Relaxed structures from a DFT study of Co on Mg's site in MgO (Fm-3m)

They can include metastable forms, forms that only their symmetry keeps from distorting, and reference structures, such as a clean host or a free molecule. Many lattices were held, and may come from another functional. Learned potentials proposed many of the starting structures, and made any amorphous part.

A supercell with the defect (1 Co, 79 Mg and 80 O atoms, net moment 3 μB), relaxed in HSE06:
160
Lattice="4.2038 8.4076 -8.4076 8.4076 8.4076 4.2038 8.4076 -8.4076 4.2038" pbc="T T T"
Mg 4.204 6.308 -6.308
O 6.305 6.307 -6.308
Mg 6.304 8.408 -6.305
O 8.407 2.102 -4.204
Mg 10.511 2.102 -4.203
O 2.102 4.204 -4.204
Mg 4.203 4.204 -4.204
O 6.305 4.204 -4.204
Mg 8.408 4.204 -4.205
O 10.508 4.205 -4.204
O 4.203 6.305 -4.202
Mg 6.305 6.306 -4.203
O 8.407 6.306 -4.205
Mg 10.509 6.306 -4.204
O 6.306 8.407 -4.202
Mg 8.407 8.408 -4.204
O 10.51 8.408 -4.204
O 8.407 10.509 -4.205
Mg 10.509 10.509 -4.204
O 10.508 12.61 -4.204
Mg 6.306 0 -2.102
O 8.406 0 -2.102
Mg 10.511 0.001 -2.102
O 12.612 0.001 -2.076
O 2.101 2.1 -2.1
Mg 4.204 2.101 -2.101
O 6.306 2.101 -2.102
Mg 8.408 2.102 -2.103
O 10.51 2.1 -2.103
Mg 12.611 2.099 -2.105
O 14.712 2.1 -2.104
O 4.203 4.203 -2.102
Mg 6.306 4.204 -2.102
O 8.408 4.203 -2.102
Mg 10.51 4.204 -2.102
O 12.611 4.206 -2.101
Mg 14.713 4.204 -2.102
O 6.306 6.306 -2.102
Mg 8.407 6.305 -2.103
O 10.509 6.306 -2.102
Mg 12.611 6.306 -2.101
O 14.713 6.306 -2.102
Mg 6.306 8.408 -2.102
O 8.407 8.408 -2.104
Mg 10.51 8.408 -2.103
O 12.612 8.408 -2.102
Mg 14.712 8.408 -2.103
Mg 8.407 10.511 -2.103
O 10.509 10.509 -2.102
Mg 12.611 10.509 -2.101
O 14.713 10.509 -2.101
Mg 10.51 12.611 -2.102
O 12.611 12.61 -2.101
Mg 14.713 12.611 -2.102
Mg 6.307 -2.103 0
O 8.408 -2.102 -0.001
Mg 10.51 -2.102 0
Co 0 0 0
O 2.119 0 -0.001
Mg 4.214 0 0
O 6.307 0 -0.001
Mg 8.408 0 -0.001
O 10.509 0 0.001
Mg 12.611 0 0.009
Mg 2.1 2.102 0
O 4.205 2.102 0
Mg 6.307 2.103 0
O 8.408 2.102 -0.001
Mg 10.51 2.102 0
O 12.611 2.103 0.002
Mg 14.712 2.101 0
Mg 4.204 4.204 0.001
O 6.306 4.204 0.001
Mg 8.409 4.204 0
O 10.509 4.204 0
Mg 12.61 4.204 0
O 14.713 4.203 -0.001
Mg 16.815 4.204 -0.001
Mg 6.307 6.306 0
O 8.408 6.304 -0.002
Mg 10.509 6.305 0
O 12.611 6.306 0.001
Mg 14.712 6.305 0
O 16.814 6.305 0
Mg 18.919 6.305 0
Mg 8.408 8.407 -0.009
O 10.51 8.408 -0.001
Mg 12.611 8.408 0.001
O 14.712 8.408 0.001
Mg 16.805 8.408 0
O 18.899 8.407 0.001
Mg 10.509 10.51 0
O 12.611 10.51 0.001
Mg 14.712 10.511 0
O 4.204 -4.204 2.102
Mg 6.306 -4.204 2.102
O 8.408 -4.202 2.101
Mg 10.509 -4.204 2.102
Mg 4.204 -2.102 2.101
O 6.306 -2.102 2.102
Mg 8.408 -2.101 2.101
O 10.51 -2.102 2.102
Mg 12.612 -2.103 2.103
O 4.205 0 2.102
Mg 6.307 0 2.103
O 8.407 0 2.102
Mg 10.509 0 2.103
O 12.612 0 2.104
Mg 4.204 2.102 2.101
O 6.306 2.102 2.102
Mg 8.408 2.101 2.101
O 10.51 2.102 2.102
Mg 12.612 2.103 2.103
O 14.713 2.101 2.102
O 4.204 4.204 2.102
Mg 6.306 4.204 2.102
O 8.408 4.202 2.101
Mg 10.509 4.203 2.102
O 12.611 4.204 2.102
Mg 14.713 4.204 2.102
O 16.816 4.204 2.102
O 6.307 6.307 2.104
Mg 8.408 6.308 2.105
O 10.509 6.307 2.103
Mg 12.611 6.306 2.103
O 14.713 6.306 2.102
Mg 16.815 6.306 2.101
O 18.918 6.307 2.1
O 8.407 8.406 2.076
Mg 10.508 8.407 2.102
O 12.613 8.408 2.102
O 8.407 -6.279 4.205
Mg 8.408 -4.195 4.204
O 10.511 -4.202 4.204
O 8.407 -2.099 4.204
Mg 10.51 -2.101 4.204
O 12.612 -2.102 4.205
Mg 8.408 0 4.204
O 10.509 0 4.204
Mg 12.612 0 4.204
O 14.713 0 4.202
O 8.408 2.099 4.204
Mg 10.51 2.101 4.204
O 12.612 2.102 4.205
Mg 14.714 2.102 4.204
O 16.815 2.103 4.202
Mg 8.408 4.195 4.204
O 10.511 4.202 4.204
Mg 12.611 4.204 4.205
O 14.714 4.203 4.204
Mg 16.816 4.203 4.204
O 8.408 6.279 4.203
Mg 10.508 6.306 4.203
O 12.612 6.305 4.204
Mg 12.612 -2.102 6.306
O 12.61 0 6.306
Mg 14.715 0 6.305
Mg 12.611 2.103 6.306
O 14.714 2.1 6.308
Mg 16.815 2.1 6.308
